Simulation summary

[r2SCAN+D3(BJ)] Hf2S4Se2Ta in C2/m: calculated E_g = 0.00 eV
[HSE] Co2MnZn in Fm-3m: calculated E_g = 0.00 eV
[HSE] AlB2N2P(100) surface in I-4m2, 5.9 Å film (remark: doubtful: the cells may differ in a second way, such as a distortion that only some of them made, so their differences needn't come from the stated change): calculated E_g = 1.68 eV
[r²SCAN] Au3BaSi(11-20) surface in R3m, 13.5 Å film: calculated E_g = 0.00 eV